Task: estimate the HSE result for In₂RuO₆ (P2₁2₁2₁, #19).
Answer: theoretical energy band gap 1.53 eV

Q: What does r2SCAN+rVV10 give for ScBi3As4 (P4/mmm)?
A: The total magnetic moment per atom is 0.00 Bohr magnetons per atom.

Task: estimate the r2SCAN+rVV10 result for Co₂Te₃ (C2/m, #12).
Answer: maximum atomic magnetic moment μ_max 1.60 μB, μ_0M 0.00 T, magnitude of the spin polarisation P at the Fermi energy 0.00 % and min(E_non-FM) − E_FM -19 meV per magnetic atom

Task: estimate the r2SCAN+U+rVV10 result for BiTiO3 (Pnma).
Answer: mass per unit volume 8.18 g/cm^3 and E_hull (compound itself excluded from the hull) 198 meV atom⁻¹

Task: estimate the r2SCAN+rVV10 result for Al₂Sn₂O₅ (P2₁, #4).
Answer: enthalpy of formation -2.48 eV atom⁻¹

Q: What does r²SCAN give for CoRu3As8 (P2/m)?
A: The theoretical minimum vertical gap between the valence and conduction bands is 0.76 eV and the theoretical E_g^SOC is 0.55 eV.

Q: What does r2SCAN+U give for AlCr₇O₁₂ (R3̄, #148)?
A: The enthalpy of formation is -2.50 eV atom⁻¹.

Task: estimate the the relaxation of a second structure type (r2SCAN+rVV10) result for magnesium polonide (MgPo) (F4̄3m, #216) (type: NiAs).
Answer: volume difference of the NiAs-type polymorph relative to the original structure -21.7 % and ΔE_g (DFT, original → NiAs-type structure) -0.82 eV

Q: What does AFQMC on cohesion (with the RPA's size correction) give for α-LiAlO2 (R-3m)?
A: The auxiliary-field QMC cohesive energy E_coh is 5.70 eV atom⁻¹ and the ratio of the correlation contribution to the total cohesive energy is 30 %.

Task: estimate the r²SCAN result for Ta2Mn4Al3C3 (Cmcm).
Answer: elastic shear modulus 127 GPa and Young's modulus E 297 GPa

Q: What does r²SCAN give for YGa3N4 (Pmn21)?
A: The theoretical minimum vertical gap between the valence and conduction bands is 2.21 eV.

Q: What does r²SCAN give for BaIrO₅ (P1̄, #2)?
A: The bulk modulus K is 63 GPa.